{"compound": "SnGe10Si", "space_group": "Pm, monoclinic", "system": "neutral v_Ge center (site 10 of 10), 24-atom supercell, elemental reference states", "method": "r²SCAN", "remark": "doubtful: it includes the strain energy of another functional's geometry", "formation energy [eV]": 1.98}
{"compound": "GeBiSbSe4", "space_group": "R3m, rhombohedral", "system": "neutral v_Se center (next to 3 Sb), 28-atom supercell, elemental reference states", "method": "rev-vdW-DF2", "formation energy [eV]": 1.65}
{"compound": "2H-WS2", "space_group": "P63/mmc", "system": "neutral W vacancy, under +2.4% of biaxial strain in the (0001) plane, 24-atom cell, W-rich", "method": "r2SCAN+D3(BJ)", "remark": "doubtful", "formation energy [eV]": 6.48}
{"compound": "mixed-valence perovskite CsAuCl3", "system": "neutral O_i center, 30-atom supercell, elemental reference states", "method": "GGA-PBEsol", "formation energy [eV]": 1.03}
{"compound": "In6N2As3Sb", "space_group": "P3m1, trigonal", "system": "neutral v_N center (site 2 of 2), 36-atom supercell, elemental reference states", "method": "MACE-MPA-0 (machine-learned potential)", "formation energy [eV]": -0.75}
{"compound": "GeSb2Se2Te2", "space_group": "R3m", "system": "neutral Te vacancy (3-fold site), 28-atom cell, from the pure elements", "method": "vdW-DF2", "remark": "doubtful: it includes the strain energy of another functional's geometry", "formation energy [eV]": 1.72}
{"compound": "RuGe", "space_group": "Pm-3m", "system": "neutral Ru vacancy, 32-atom cell, Ru-rich", "method": "GGA-PBEsol", "formation energy [eV]": 1.43}
{"compound": "InGa2AlP4", "space_group": "Amm2, orthorhombic", "system": "neutral In_Al center, 32-atom supercell, elemental reference states", "method": "MACE-MPA-0 (machine-learned potential)", "formation energy [eV]": 0.72}
{"compound": "ordered ZnSe0.5Te0.5", "space_group": "P3m1, trigonal", "system": "neutral v_Te center (site 2 of 2), 32-atom supercell, elemental reference states", "method": "r²SCAN", "remark": "doubtful: it includes the strain energy of another functional's geometry", "formation energy [eV]": 3.34}
{"compound": "Ge5Sn", "space_group": "P3m1, trigonal", "system": "neutral v_Ge center (site 3 of 5), Sn-rich environment, 24 atoms per supercell", "method": "PW91", "remark": "doubtful: it includes the strain energy of another functional's geometry", "formation energy [eV]": 1.85}
{"compound": "LaYTa2O8", "space_group": "C2, monoclinic", "system": "neutral v_O center (site 4 of 4), 24-atom supercell, elemental reference states", "method": "GGA-PBE", "remark": "doubtful: it includes the strain energy of another functional's geometry", "formation energy [eV]": 6.26}
{"compound": "Mg3Se2Te", "space_group": "P-3m1", "system": "neutral Cu interstitial, 54-atom cell, from the pure elements", "method": "PET-OMAD-S+D3(BJ) (machine-learned potential)", "formation energy [eV]": 0.66}
{"compound": "NbMoGe4", "space_group": "Pmc21, orthorhombic", "system": "neutral Nb_i center, 24-atom supercell, elemental reference states", "method": "GGA-PBEsol", "formation energy [eV]": 3.60}
{"compound": "WGe2", "space_group": "I4/mmm, tetragonal", "system": "neutral v_Ge center, W-rich environment, 48 atoms per supercell", "method": "PET-MAD-S 1.6 (machine-learned potential)", "formation energy [eV]": 0.89}
{"compound": "Fe7Ru", "space_group": "Im-3m, cubic", "system": "neutral v_Fe center (next to 8 Fe), Ru-rich environment, 32 atoms per supercell", "method": "GGA-PBEsol", "formation energy [eV]": 2.53}
{"compound": "Ti2TaN3", "space_group": "P-3m1", "system": "neutral N vacancy (site 3 of 3), 48-atom cell, from the pure elements", "method": "GGA-PBE", "remark": "doubtful: it includes the strain energy of another functional's geometry", "formation energy [eV]": 1.81}
{"compound": "SiC", "space_group": "P3m1, trigonal", "system": "neutral v_Si center (site 1 of 3), C-rich environment, 24 atoms per supercell", "method": "GGA-PBE", "formation energy [eV]": 4.15}
{"compound": "Hf2ZrSnO8", "space_group": "Pmmm, orthorhombic", "system": "neutral v_O center (next to 2 Hf and 1 Zr), 24-atom supercell, elemental reference states", "method": "vdW-DF", "remark": "doubtful: it includes the strain energy of another functional's geometry", "formation energy [eV]": 7.02}
{"compound": "Li2CSe3", "space_group": "P63/mcm, hexagonal", "system": "neutral Se_i center, 36-atom supercell, elemental reference states", "method": "GGA-PBE", "remark": "doubtful: a reported test of magnetic order or of stability may not show what is said of it", "formation energy [eV]": 0.63}
{"compound": "Zr2GeSiO8", "space_group": "I-4, tetragonal", "system": "neutral Ge_Zr center (site 2 of 2), 24-atom supercell, elemental reference states", "method": "GGA-PBE", "remark": "doubtful: it includes the strain energy of another functional's geometry", "formation energy [eV]": 8.12}
{"compound": "In2AlNP2", "space_group": "P3m1, trigonal", "system": "neutral P_N center, 24-atom supercell, elemental reference states", "method": "LDA", "remark": "doubtful: it includes the strain energy of another functional's geometry", "formation energy [eV]": -0.31}
{"compound": "Bi2O2Se", "space_group": "I4/mmm, tetragonal", "system": "neutral O_i center, 25-atom supercell, elemental reference states", "method": "LDA", "remark": "doubtful: it includes the strain energy of another functional's geometry", "formation energy [eV]": -0.91}
{"compound": "ordered GaSb0.5As0.5", "space_group": "P-4m2, tetragonal", "system": "neutral v_Ga center (next to 4 As), 24-atom supercell, elemental reference states", "method": "PET-OMat-S (machine-learned potential)", "formation energy [eV]": 2.89}
{"compound": "Al2Se3", "space_group": "R3, rhombohedral", "system": "neutral v_Al center (3-fold site), Al-rich environment, 30 atoms per supercell", "method": "r²SCAN", "remark": "doubtful: the cell, or its vacuum, may be too small for this result", "formation energy [eV]": 2.66}
{"compound": "NaCl-type CsBr", "system": "neutral v_Cs center, Br-rich environment, 32 atoms per supercell", "method": "SevenNet-l3i5+D3(BJ) (machine-learned potential)", "formation energy [eV]": -0.92}
{"compound": "CrO3", "space_group": "Ama2", "system": "neutral O vacancy (site 3 of 3), 32-atom cell, O-rich", "method": "rVV10", "formation energy [eV]": 2.82}
{"compound": "NbTaTi2Si4", "space_group": "Pmmm, orthorhombic", "system": "neutral v_Ta center, 32-atom supercell, elemental reference states", "method": "GGA-PBEsol", "formation energy [eV]": 1.89}
{"compound": "ScGaAlN3", "space_group": "P3m1, trigonal", "system": "neutral N_i center, 36-atom supercell, elemental reference states", "method": "GGA-PBE", "formation energy [eV]": 2.54}
{"compound": "ordered Zr0.5Ti0.5N", "space_group": "R-3m, rhombohedral", "system": "neutral v_N center, 28-atom supercell, elemental reference states", "method": "LDA", "remark": "doubtful: it includes the strain energy of another functional's geometry", "formation energy [eV]": 3.98}
{"compound": "Pt2SSe2Te", "space_group": "Pm", "system": "neutral H interstitial, 24-atom cell, from the pure elements", "method": "PBE+D3(BJ)", "formation energy [eV]": 0.66}
{"compound": "Ga4Al2P3As3", "space_group": "P3m1, trigonal", "system": "neutral P_As center (site 3 of 3), 36-atom supercell, elemental reference states", "method": "r²SCAN", "formation energy [eV]": -0.15}
{"compound": "HfZr2CN2", "space_group": "P-3m1, trigonal", "system": "neutral v_C center, 24-atom supercell, elemental reference states", "method": "rev-vdW-DF2", "remark": "doubtful: it includes the strain energy of another functional's geometry", "formation energy [eV]": 1.90}